Formula & System & Method & DOS near EF (about ±0.4 eV) [states/eV per atom] & Spin polarisation in the vicinity of the Fermi level [%] & Total magnetic moment per cell [Bohr magnetons] & Maximum spin magnetic moment on a single atom [Bohr magnetons] \\
\hline
L12 TiCo3 & Fe atom occupying a Co lattice site, 1 out of 24 & PBEsol & 1.344 & -13.70 & 6.255 & 1.526 \\